DFT results

According to revPBE, TiTaSiGe (Cm) (+1.8% shear strain between [001] and [010]) has a density of states within about 0.2 eV of the Fermi level of 0.498 states/eV per atom, a mean Fermi velocity of 4.373 10⁵ m/s, an energy relative to the unstrained cell of 0.928 meV/atom and a shear stress of 0.957 GPa. According to PBEsol, LuDyFe₄ (F-43m, #216) (under biaxial strain of +1.2% in the (001) plane) has a density of states within about 0.2 eV of the Fermi level of 2.052 states/eV per atom, a spin polarisation near the Fermi level of 56.43 %, a largest spin moment on one atom of 5.014 μB, an energy relative to the unstrained cell of 2.168 meV/atom and a mean in-plane stress, positive in tension of 1.995 GPa. At the PBE level, Sr₂RuSnO₆ (C2/m, #12) (under uniaxial strain of +1% in the [001] direction) shows a density of states within about 0.2 eV of the Fermi level of 0.503 states/eV per atom, a spin polarisation near the Fermi level of -99.84 %, a largest spin moment on one atom of 1.397 μB, an energy relative to the unstrained cell of 0.756 meV/atom and a uniaxial stress, positive in tension of 1.952 GPa. At the GFN1-xTB (tight binding) level, a sheet of NbSe2 (+1.5% uniaxial strain in its plane, at right angles to a shortest lattice vector, other dimensions held) shows a density of states within about 0.2 eV of the Fermi level of 1.597 states/eV per atom, an energy relative to the unstrained cell of 0.933 meV/atom and a uniaxial stress, positive in tension of 0.557 N/m.